Computed values

Task: estimate the r2SCAN+rVV10 result for F3Sb in #11.
Answer: net magnetic moment 0.00 μB per atom